Computed values

Cd4PbTe5 [No. 87]
functional: DFT-PBEsol
formation energy: -0.28 eV/atom